DFT results

Formula & Space group & System & Functional & Remark & Result \\
\hline
perovskite barium stannate & - & temperature: 300, mass of: O, mass: 4.0 & Boltzmann equation in the hybrid HSE06, with O's mass set to 4 & - & average lattice thermal conductivity at 300 K from the Boltzmann transport equation (HSE06, mass of one element changed) 12.81 W/(m·K); lattice thermal conductivity along the most conductive direction at 300 K from the Boltzmann transport equation (HSE06, atomic mass of one element changed) 12.81 W/(m·K); phonon thermal conductivity κ_ph in the lowest-κ direction at 300 K, from the Boltzmann equation with the HSE06 hybrid functional and a modified mass for one element 12.81 W/(m·K); κ_ph along the most conductive direction divided by κ_ph along the least conductive at 300 K (Peierls–Boltzmann equation, HSE06, one element's mass artificially changed) 1.00; directionally averaged lattice thermal conductivity of the isotopically pure crystal at 300 K from the Boltzmann transport equation using HSE06, with an altered atomic mass for one element 13.28 W/(m·K); average fractional linewidth Γ/ω at T = 300 K from the HSE06 phonon BTE with a fictitious mass for one atomic species 2.21 % \\
yttrium oxyselenide (Y2O2Se) & P-3m1 & temperature: 300, mass of: Se, mass: 32.1 & Boltzmann equation in the hybrid HSE06, with Se's mass set to 32.1 & - & average lattice thermal conductivity at 300 K from the Boltzmann transport equation (HSE06, mass of one element changed) 13.46 W/(m·K); lattice thermal conductivity along the most conductive direction at 300 K from the Boltzmann transport equation (HSE06, atomic mass of one element changed) 14.76 W/(m·K); phonon thermal conductivity κ_ph in the lowest-κ direction at 300 K, from the Boltzmann equation with the HSE06 hybrid functional and a modified mass for one element 10.85 W/(m·K); κ_ph along the most conductive direction divided by κ_ph along the least conductive at 300 K (Peierls–Boltzmann equation, HSE06, one element's mass artificially changed) 1.36; directionally averaged lattice thermal conductivity of the isotopically pure crystal at 300 K from the Boltzmann transport equation using HSE06, with an altered atomic mass for one element 13.57 W/(m·K); average fractional linewidth Γ/ω at T = 300 K from the HSE06 phonon BTE with a fictitious mass for one atomic species 1.26 % \\
PbHfB2O6 & R-3 & temperature: 300, mass of: Pb, mass: 87.6 & Boltzmann equation in the hybrid HSE06, with Pb's mass set to 87.6 & - & average lattice thermal conductivity at 300 K from the Boltzmann transport equation (HSE06, mass of one element changed) 2.44 W/(m·K); lattice thermal conductivity along the most conductive direction at 300 K from the Boltzmann transport equation (HSE06, atomic mass of one element changed) 2.80 W/(m·K); phonon thermal conductivity κ_ph in the lowest-κ direction at 300 K, from the Boltzmann equation with the HSE06 hybrid functional and a modified mass for one element 1.73 W/(m·K); κ_ph along the most conductive direction divided by κ_ph along the least conductive at 300 K (Peierls–Boltzmann equation, HSE06, one element's mass artificially changed) 1.62; directionally averaged lattice thermal conductivity of the isotopically pure crystal at 300 K from the Boltzmann transport equation using HSE06, with an altered atomic mass for one element 2.50 W/(m·K); average fractional linewidth Γ/ω at T = 300 K from the HSE06 phonon BTE with a fictitious mass for one atomic species 3.76 % \\
Hf7Sr2O16 & R-3 & temperature: 300, mass of: Hf, mass: 91.2 & Boltzmann equation in the hybrid HSE06, with Hf's mass set to 91.2 & - & average lattice thermal conductivity at 300 K from the Boltzmann transport equation (HSE06, mass of one element changed) 5.89 W/(m·K); lattice thermal conductivity along the most conductive direction at 300 K from the Boltzmann transport equation (HSE06, atomic mass of one element changed) 6.52 W/(m·K); phonon thermal conductivity κ_ph in the lowest-κ direction at 300 K, from the Boltzmann equation with the HSE06 hybrid functional and a modified mass for one element 5.57 W/(m·K); κ_ph along the most conductive direction divided by κ_ph along the least conductive at 300 K (Peierls–Boltzmann equation, HSE06, one element's mass artificially changed) 1.17; directionally averaged lattice thermal conductivity of the isotopically pure crystal at 300 K from the Boltzmann transport equation using HSE06, with an altered atomic mass for one element 5.90 W/(m·K); average fractional linewidth Γ/ω at T = 300 K from the HSE06 phonon BTE with a fictitious mass for one atomic species 2.37 % \\
Mg2AlCr3S8 & R-3m & temperature: 300, mass of: Al, mass: 114.8 & Boltzmann equation in the hybrid HSE06, with Al's mass set to 114.8 & without scattering by spins & average lattice thermal conductivity at 300 K from the Boltzmann transport equation (HSE06, mass of one element changed) 13.73 W/(m·K); lattice thermal conductivity along the most conductive direction at 300 K from the Boltzmann transport equation (HSE06, atomic mass of one element changed) 13.94 W/(m·K); phonon thermal conductivity κ_ph in the lowest-κ direction at 300 K, from the Boltzmann equation with the HSE06 hybrid functional and a modified mass for one element 13.63 W/(m·K); κ_ph along the most conductive direction divided by κ_ph along the least conductive at 300 K (Peierls–Boltzmann equation, HSE06, one element's mass artificially changed) 1.02; directionally averaged lattice thermal conductivity of the isotopically pure crystal at 300 K from the Boltzmann transport equation using HSE06, with an altered atomic mass for one element 13.87 W/(m·K); HSE06 phonon BTE thermal conductivity in the a direction at 300 K with a modified mass for one atomic species 13.63 W/(m·K) \\
CuHo5S4 & C2/m & temperature: 300, mass of: S, mass: 126.0 & Boltzmann equation in the hybrid HSE06, with S's mass set to 126 & without scattering by electrons; metallic, and in good metals electrons carry most of the heat; the lattice part leaves out scattering by electrons, so may be too high & average lattice thermal conductivity at 300 K from the Boltzmann transport equation (HSE06, mass of one element changed) 7.73 W/(m·K); lattice thermal conductivity along the most conductive direction at 300 K from the Boltzmann transport equation (HSE06, atomic mass of one element changed) 8.66 W/(m·K); phonon thermal conductivity κ_ph in the lowest-κ direction at 300 K, from the Boltzmann equation with the HSE06 hybrid functional and a modified mass for one element 6.58 W/(m·K); κ_ph along the most conductive direction divided by κ_ph along the least conductive at 300 K (Peierls–Boltzmann equation, HSE06, one element's mass artificially changed) 1.32; directionally averaged lattice thermal conductivity of the isotopically pure crystal at 300 K from the Boltzmann transport equation using HSE06, with an altered atomic mass for one element 7.77 W/(m·K); HSE06 phonon BTE thermal conductivity in the a direction at 300 K with a modified mass for one atomic species 7.82 W/(m·K) \\
Ba3BO3As & P63/mmc & temperature: 300, mass of: Ba, mass: 40.0 & Boltzmann equation in the hybrid HSE06, with Ba's mass set to 40 & - & average lattice thermal conductivity at 300 K from the Boltzmann transport equation (HSE06, mass of one element changed) 1.94 W/(m·K); lattice thermal conductivity along the most conductive direction at 300 K from the Boltzmann transport equation (HSE06, atomic mass of one element changed) 2.08 W/(m·K); phonon thermal conductivity κ_ph in the lowest-κ direction at 300 K, from the Boltzmann equation with the HSE06 hybrid functional and a modified mass for one element 1.65 W/(m·K); κ_ph along the most conductive direction divided by κ_ph along the least conductive at 300 K (Peierls–Boltzmann equation, HSE06, one element's mass artificially changed) 1.26; directionally averaged lattice thermal conductivity of the isotopically pure crystal at 300 K from the Boltzmann transport equation using HSE06, with an altered atomic mass for one element 1.95 W/(m·K); average fractional linewidth Γ/ω at T = 300 K from the HSE06 phonon BTE with a fictitious mass for one atomic species 3.05 % \\
GaAlTe3 & Cc & temperature: 300, mass of: Al, mass: 69.7 & Boltzmann equation in the hybrid HSE06, with Al's mass set to 69.7 & - & average lattice thermal conductivity at 300 K from the Boltzmann transport equation (HSE06, mass of one element changed) 3.71 W/(m·K); lattice thermal conductivity along the most conductive direction at 300 K from the Boltzmann transport equation (HSE06, atomic mass of one element changed) 4.52 W/(m·K); phonon thermal conductivity κ_ph in the lowest-κ direction at 300 K, from the Boltzmann equation with the HSE06 hybrid functional and a modified mass for one element 2.99 W/(m·K); κ_ph along the most conductive direction divided by κ_ph along the least conductive at 300 K (Peierls–Boltzmann equation, HSE06, one element's mass artificially changed) 1.51; directionally averaged lattice thermal conductivity of the isotopically pure crystal at 300 K from the Boltzmann transport equation using HSE06, with an altered atomic mass for one element 3.76 W/(m·K); average fractional linewidth Γ/ω at T = 300 K from the HSE06 phonon BTE with a fictitious mass for one atomic species 1.04 % \\
Sc2SiS & I41/amd & temperature: 300, mass of: S, mass: 80.0 & Boltzmann equation in the hybrid HSE06, with S's mass set to 80 & without scattering by electrons; metallic, and in good metals electrons carry most of the heat; the lattice part leaves out scattering by electrons, so may be too high & average lattice thermal conductivity at 300 K from the Boltzmann transport equation (HSE06, mass of one element changed) 22.58 W/(m·K); lattice thermal conductivity along the most conductive direction at 300 K from the Boltzmann transport equation (HSE06, atomic mass of one element changed) 25.45 W/(m·K); phonon thermal conductivity κ_ph in the lowest-κ direction at 300 K, from the Boltzmann equation with the HSE06 hybrid functional and a modified mass for one element 16.85 W/(m·K); κ_ph along the most conductive direction divided by κ_ph along the least conductive at 300 K (Peierls–Boltzmann equation, HSE06, one element's mass artificially changed) 1.51; directionally averaged lattice thermal conductivity of the isotopically pure crystal at 300 K from the Boltzmann transport equation using HSE06, with an altered atomic mass for one element 23.12 W/(m·K); HSE06 phonon BTE thermal conductivity in the a direction at 300 K with a modified mass for one atomic species 25.45 W/(m·K) \\
Ga2BaSiS6 & P1 & temperature: 300, mass of: Si, mass: 72.6 & Boltzmann equation in the hybrid HSE06, with Si's mass set to 72.6 & - & average lattice thermal conductivity at 300 K from the Boltzmann transport equation (HSE06, mass of one element changed) 0.84 W/(m·K); lattice thermal conductivity along the most conductive direction at 300 K from the Boltzmann transport equation (HSE06, atomic mass of one element changed) 0.94 W/(m·K); phonon thermal conductivity κ_ph in the lowest-κ direction at 300 K, from the Boltzmann equation with the HSE06 hybrid functional and a modified mass for one element 0.76 W/(m·K); κ_ph along the most conductive direction divided by κ_ph along the least conductive at 300 K (Peierls–Boltzmann equation, HSE06, one element's mass artificially changed) 1.24; directionally averaged lattice thermal conductivity of the isotopically pure crystal at 300 K from the Boltzmann transport equation using HSE06, with an altered atomic mass for one element 0.86 W/(m·K); average fractional linewidth Γ/ω at T = 300 K from the HSE06 phonon BTE with a fictitious mass for one atomic species 2.80 % \\
lanthanum beryllate (La2Be2O5) & C2/c & temperature: 300, mass of: La, mass: 40.1 & Boltzmann equation in the hybrid HSE06, with La's mass set to 40.1 & - & average lattice thermal conductivity at 300 K from the Boltzmann transport equation (HSE06, mass of one element changed) 3.10 W/(m·K); lattice thermal conductivity along the most conductive direction at 300 K from the Boltzmann transport equation (HSE06, atomic mass of one element changed) 3.30 W/(m·K); phonon thermal conductivity κ_ph in the lowest-κ direction at 300 K, from the Boltzmann equation with the HSE06 hybrid functional and a modified mass for one element 2.93 W/(m·K); κ_ph along the most conductive direction divided by κ_ph along the least conductive at 300 K (Peierls–Boltzmann equation, HSE06, one element's mass artificially changed) 1.13; directionally averaged lattice thermal conductivity of the isotopically pure crystal at 300 K from the Boltzmann transport equation using HSE06, with an altered atomic mass for one element 3.10 W/(m·K); average fractional linewidth Γ/ω at T = 300 K from the HSE06 phonon BTE with a fictitious mass for one atomic species 4.73 % \\
InScN2 & Pmc21 & temperature: 300, mass of: In, mass: 69.7 & Boltzmann equation in the hybrid HSE06, with In's mass set to 69.7 & - & average lattice thermal conductivity at 300 K from the Boltzmann transport equation (HSE06, mass of one element changed) 60.88 W/(m·K); lattice thermal conductivity along the most conductive direction at 300 K from the Boltzmann transport equation (HSE06, atomic mass of one element changed) 69.61 W/(m·K); phonon thermal conductivity κ_ph in the lowest-κ direction at 300 K, from the Boltzmann equation with the HSE06 hybrid functional and a modified mass for one element 52.64 W/(m·K); κ_ph along the most conductive direction divided by κ_ph along the least conductive at 300 K (Peierls–Boltzmann equation, HSE06, one element's mass artificially changed) 1.32; directionally averaged lattice thermal conductivity of the isotopically pure crystal at 300 K from the Boltzmann transport equation using HSE06, with an altered atomic mass for one element 61.05 W/(m·K); average fractional linewidth Γ/ω at T = 300 K from the HSE06 phonon BTE with a fictitious mass for one atomic species 0.50 % \\
BeCdS2 & I-42d & temperature: 300, mass of: Cd, mass: 200.6 & Boltzmann equation in the hybrid HSE06, with Cd's mass set to 200.6 & - & average lattice thermal conductivity at 300 K from the Boltzmann transport equation (HSE06, mass of one element changed) 7.85 W/(m·K); lattice thermal conductivity along the most conductive direction at 300 K from the Boltzmann transport equation (HSE06, atomic mass of one element changed) 8.66 W/(m·K); phonon thermal conductivity κ_ph in the lowest-κ direction at 300 K, from the Boltzmann equation with the HSE06 hybrid functional and a modified mass for one element 6.23 W/(m·K); κ_ph along the most conductive direction divided by κ_ph along the least conductive at 300 K (Peierls–Boltzmann equation, HSE06, one element's mass artificially changed) 1.39; directionally averaged lattice thermal conductivity of the isotopically pure crystal at 300 K from the Boltzmann transport equation using HSE06, with an altered atomic mass for one element 8.14 W/(m·K); average fractional linewidth Γ/ω at T = 300 K from the HSE06 phonon BTE with a fictitious mass for one atomic species 1.34 % \\
Pt3CoO6 & Cmmm & temperature: 300, mass of: O, mass: 64.0 & Boltzmann equation in the hybrid HSE06, with O's mass set to 64 & without scattering by spins & average lattice thermal conductivity at 300 K from the Boltzmann transport equation (HSE06, mass of one element changed) 19.63 W/(m·K); lattice thermal conductivity along the most conductive direction at 300 K from the Boltzmann transport equation (HSE06, atomic mass of one element changed) 27.18 W/(m·K); phonon thermal conductivity κ_ph in the lowest-κ direction at 300 K, from the Boltzmann equation with the HSE06 hybrid functional and a modified mass for one element 13.05 W/(m·K); κ_ph along the most conductive direction divided by κ_ph along the least conductive at 300 K (Peierls–Boltzmann equation, HSE06, one element's mass artificially changed) 2.08; directionally averaged lattice thermal conductivity of the isotopically pure crystal at 300 K from the Boltzmann transport equation using HSE06, with an altered atomic mass for one element 19.77 W/(m·K); HSE06 phonon BTE thermal conductivity in the a direction at 300 K with a modified mass for one atomic species 18.64 W/(m·K) \\
ZnCu2O4 & I41/amd & temperature: 300, mass of: Zn, mass: 24.3 & Boltzmann equation in the hybrid HSE06, with Zn's mass set to 24.3 & - & average lattice thermal conductivity at 300 K from the Boltzmann transport equation (HSE06, mass of one element changed) 36.15 W/(m·K); lattice thermal conductivity along the most conductive direction at 300 K from the Boltzmann transport equation (HSE06, atomic mass of one element changed) 49.85 W/(m·K); phonon thermal conductivity κ_ph in the lowest-κ direction at 300 K, from the Boltzmann equation with the HSE06 hybrid functional and a modified mass for one element 8.76 W/(m·K); κ_ph along the most conductive direction divided by κ_ph along the least conductive at 300 K (Peierls–Boltzmann equation, HSE06, one element's mass artificially changed) 5.69; directionally averaged lattice thermal conductivity of the isotopically pure crystal at 300 K from the Boltzmann transport equation using HSE06, with an altered atomic mass for one element 37.52 W/(m·K); average fractional linewidth Γ/ω at T = 300 K from the HSE06 phonon BTE with a fictitious mass for one atomic species 0.93 % \\
orthorhombic chromium vanadate & - & temperature: 300, grain: 50, mass of: Cr, mass: 300.0 & Boltzmann equation in the hybrid HSE06, with Cr's mass set to 300 & without scattering by spins & average lattice thermal conductivity at 300 K from the Boltzmann transport equation (HSE06, mass of one element changed) 25.40 W/(m·K); lattice thermal conductivity along the most conductive direction at 300 K from the Boltzmann transport equation (HSE06, atomic mass of one element changed) 28.78 W/(m·K); phonon thermal conductivity κ_ph in the lowest-κ direction at 300 K, from the Boltzmann equation with the HSE06 hybrid functional and a modified mass for one element 22.32 W/(m·K); κ_ph along the most conductive direction divided by κ_ph along the least conductive at 300 K (Peierls–Boltzmann equation, HSE06, one element's mass artificially changed) 1.29; directionally averaged lattice thermal conductivity of the isotopically pure crystal at 300 K from the Boltzmann transport equation using HSE06, with an altered atomic mass for one element 25.92 W/(m·K); HSE06 phonon BTE thermal conductivity in the a direction at 300 K with a modified mass for one atomic species 25.11 W/(m·K) \\